Calculated properties

When the aqueous cleavage of the Si-N bond of Si(OSiH3)2(NH2)-NHSiH3 (a cluster model of silicon oxynitride) by HO2⁻ (keeping its O-O bond) (3 further explicit waters, etchant at 1 mol/L, associative path) is calculated with r2SCAN-D4/SMD//B3LYP-D4 (remark: this method missed its lab check; the vibrations don't confirm a saddle), the free energy of the Si–O bond-forming transition state TS1 relative to the isolated reactants at 25 °C is 31.3 kJ/mol.
When cleavage of the Si-C bond in SiF3-CH2Cl by aqueous F⁻, a cluster model for as-deposited and plasma-treated low-k dielectrics (microsolvated by 3 extra waters, 1 mol/L etchant, associative route) is calculated with r2SCAN-D4/SMD//B3LYP-D4 (remark: this method missed its lab check; no saddle was found, so a constrained structure stands in for it), the free energy of the Si–F bond-forming transition state TS1 relative to the isolated reactants at 25 °C is 26.5 kJ/mol.
We ran LC-ωPBE-D3(BJ)/SMD//B3LYP-D4 on the aqueous oxidation of the Si-Si bond of SiH(NH2)2-SiH3 (a cluster model of silicon-rich nitride) by H2O2 (extra explicit H2O: 3, etchant: 1 mol/L, reaction type: multistep oxidation) (remark: this method missed its lab check; no saddle was found, so a constrained structure stands in for it) and found that its free energy of the Si–O bond-forming transition state TS1 relative to the isolated reactants at 25 °C is 57.1 kJ/mol.
We ran PBE0-D3(BJ)/SMD//B3LYP-D4 on aqueous etching of the Ge-Ge bond of a corner Ge(OH)-Ge on a ten-atom germanium cage capped with H (a cluster model of a (111) germanium face) by OH⁻ (with 3 extra water molecules treated explicitly, 1 mol L⁻¹ etchant, direct pathway involving no adduct) (remark: this method missed its lab check; the vibrations don't confirm a saddle) and found that its Gibbs free energy of the first transition state (Ge-O bond formation and Ge-Ge bond cleavage) relative to the separated reactants at 25 °C is 73.6 kJ/mol.
When In–P bond oxidation in In(OH)2(H2O)-PH2 (InP cluster model) by aqueous H2O2 (1 extra explicit H2O, etchant concentration 1 mol/L, multi-step oxidative route) is calculated with ωB97M-V/SMD//B3LYP-D4 (remark: this method missed its lab check; probably too high, as this functional overestimates saddles with a long O-O bond; includes the metal's uptake of water; the metal may hold too few waters), the Gibbs energy of the first transition state relative to the separated reactants (P-O forms, O-O breaks and H transfer, 25 °C) is 121.9 kJ/mol.
When the aqueous cleavage of the Si-O bond of Si(OSiH3)F2-OSiH3 (a cluster model of SiO2) by F⁻ (2 further explicit waters, etchant at 1 mol/L, associative path) is calculated with ωB97M-V/C-PCM//B3LYP-D4 (remark: this method missed its lab check; no saddle was found, so a constrained structure stands in for it; in ωB97M-V/SMD it lies below a neighboring minimum, so is no barrier from that side), the free energy of the Si–F bond-forming transition state TS1 relative to the isolated reactants at 25 °C is 34.6 kJ/mol.
When the oxidation of the Ge–Si bond in the SiGe cluster model Ge(OH)2F-SiH3 by HO2⁻ in water (extra explicit H2O: 3, etchant: 1 mol/L, reaction type: multistep oxidation) is calculated with ωB97M-V/C-PCM//B3LYP-D4 (remark: this method missed its lab check; no saddle was found, so a constrained structure stands in for it), the free energy of the Ge–O bond-forming transition state TS1 relative to the isolated reactants at 25 °C is 6.4 kJ/mol.
When the aqueous reaction in which H2O2 oxidizes SiH2(OH)-H at its Si–H bond (extra explicit H2O: 3, etchant: 1 mol/L, reaction type: multistep oxidation) is calculated with LC-ωPBE-D3(BJ)/SMD//B3LYP-D4 (remark: this method missed its lab check; in ωB97M-V/SMD it lies below a neighboring minimum, so is no barrier from that side), the first transition-state Gibbs energy referenced to infinitely separated reactants (silicon–oxygen bond formation and 2 hydrogen transfers, 25 °C) is 73.6 kJ/mol.
When the oxidation of the Ga–P bond in the GaP cluster model Ga(OH)2(H2O)-PH2 by HO2⁻ in water (extra explicit H2O: 3, etchant: 1 mol/L, reaction type: multistep oxidation) is calculated with ωB97M-V/C-PCM//B3LYP-D4 (remark: this method missed its lab check; probably too high, as this functional overestimates saddles with a long O-O bond; includes the metal's uptake of water; the metal may hold too few waters), the free energy of transition state TS1 above the separated reactants, P-O formation, O-O breaking and transfer of 2 H, 25 °C is 50.2 kJ/mol.
When aqueous Si-Br bond breaking on post-halogen-etch Si (Si(SiH3)3-Br cluster) with HF as the attacking species (microsolvated by 6 extra waters, 1 mol/L etchant, associative route) is calculated with LC-ωPBE-D3(BJ)/SMD//B3LYP-D4 (remark: this method missed its lab check; no saddle was found, so a constrained structure stands in for it), the free energy of the Si–F bond-forming transition state TS1 relative to the isolated reactants at 25 °C is 34.8 kJ/mol.
We ran PBE0-D3(BJ)/SMD//B3LYP-D4 on Si-Si scission by F⁻(aq) (Si model cluster: SiF3-Si(OH)3) (microsolvated by 3 extra waters, 1 mol/L etchant, associative route) (remark: this method missed its lab check) and found that its free energy of the Si–F bond-forming transition state TS1 relative to the isolated reactants at 25 °C is 2.2 kJ/mol, its relative Gibbs energy of intermediate 1 (adduct, 25 °C, separated reactants = 0) is -33.1 kJ/mol, its G_rel of the second TS (H transfer and Si–O bond formation, 25 °C, zero at the isolated reactants) is 37.2 kJ/mol, its G(INT2, adduct) − G(separated reactants) at 25 °C is 35.2 kJ/mol, its Gibbs energy of the third transition state relative to the separated reactants, Si-Si breaks, 25 °C is 74.8 kJ/mol and its ΔG(INT3) vs. separated reactants (bond broken, new group on the center, 25 °C) is 46.0 kJ/mol.
When the Si(CH2OH)(OH)2-OSiH3 + H3PO4 Si-O bond-cleavage step in water, on a cluster model of a low-κ film or silane monolayer (microsolvated by 3 extra waters, 1 mol/L etchant, associative route) is calculated with PBE0-D3(BJ)/SMD//B3LYP-D4 (remark: this method missed its lab check; in ωB97M-V/SMD it lies below a neighboring minimum, so is no barrier from that side), the free energy of the Si–O bond-forming transition state TS1 relative to the isolated reactants at 25 °C is 43.7 kJ/mol.
We ran DLPNO-CCSD(T)/CBS//B3LYP-D4 plus ωB97M-V/SMD solvation on the HF-assisted H2O2 oxidation of the Si-Si bond of the Si model cluster SiH(OH)2-SiH3 in aqueous solution (stepwise oxidation by 1 molar preassociated etchant with 3 added explicit waters) (remark: this method missed its lab check; in ωB97M-V/SMD it lies below a neighboring minimum, so is no barrier from that side) and found that its ΔG at 25 °C from the separated reactants to the first transition state (Si–O bond formation with hydrogen transfer) is 61.0 kJ/mol.
We ran r2SCAN-D4/SMD//B3LYP-D4 on aqueous-phase scission of the silicon–germanium bond in SiF3-Ge(SiH3)3 (a molecular model for SiGe) by the HF2⁻ ion (microsolvated by 3 extra waters, 1 mol/L etchant, associative route) (remark: this method missed its lab check; the vibrations don't confirm a saddle) and found that its free energy of the Si–F bond-forming transition state TS1 relative to the isolated reactants at 25 °C is 20.3 kJ/mol.
We ran LC-ωPBE-D3(BJ)/SMD//B3LYP-D4 on Si–Ge bond oxidation in Si(GeH3)2(OH)-GeH3 (SiGe cluster model) by aqueous H2SO5 (stepwise oxidation by 1 molar preassociated etchant with 3 added explicit waters) (remark: this method missed its lab check; in ωB97M-V/SMD it lies below a neighboring minimum, so is no barrier from that side) and found that its first transition-state Gibbs energy referenced to infinitely separated reactants (silicon–oxygen bond formation and 2 hydrogen transfers, 25 °C) is 61.8 kJ/mol.
We ran ωB97M-V/C-PCM//B3LYP-D4 on the splitting of the silicon model compound Si(SiH3)F2-SiH3 at the Si-Si bond by the HF2⁻ anion in water (1 explicit waters beyond the reactants, c(etchant) = 1 mol/L, associative) (remark: this method missed its lab check; no saddle was found, so a constrained structure stands in for it; in ωB97M-V/SMD it lies below a neighboring minimum, so is no barrier from that side; with so few waters the separated reactants lie too high, so the etchant seems too reactive) and found that its ΔG at 25 °C from the separated reactants to the first transition state (Si–F bond formation with hydrogen transfer) is 30.5 kJ/mol.
When the aqueous cleavage of the Sn-O bond of Sn(OH)3-OSn(OH)2CH3 (a cluster model of a tin-oxo resist) by HF with H3O⁺ (route starting with metal binding of the new group, in 1 M pre-associated etchant with 3 extra explicit solvent waters) is calculated with r2SCAN-D4/SMD//B3LYP-D4 (remark: this method missed its lab check; includes the metal's uptake of water; the metal may hold too few waters; forms with a further bridge, which can be much lower, were left out), the ΔG at 25 °C from the separated reactants to the first transition state (Sn–F bond formation with hydrogen transfer) is -56.7 kJ/mol, the intermediate free energy referenced to the free reactants (bond not yet broken, entering group other than water bonded to the metal, 25 °C) is -127.1 kJ/mol, the ΔG(isolated reactants → transition state 2) for cleavage of the Sn–O bond at 25 °C is -78.7 kJ/mol and the Gibbs free energy of the product complex relative to the separated reactants at 25 °C is -107.7 kJ/mol.